DFT results

We ran r2SCAN+rVV10 on F6GaRh in C2/m, monoclinic and found that its computed monolayer bandgap Eg is 2.26 eV and its computed minimum direct band gap of the monolayer is 2.34 eV.